{"compound": "Y6C2N", "space_group": "C2/m", "method": "DFT-PBEsol", "bulk modulus [GPa]": 70}
{"compound": "AlAs4BGa2", "space_group": "R3m, no. 160", "method": "DFT-PBEsol", "lowest optical phonon at the zone centre (negative if imaginary) [cm⁻¹]": 51.53}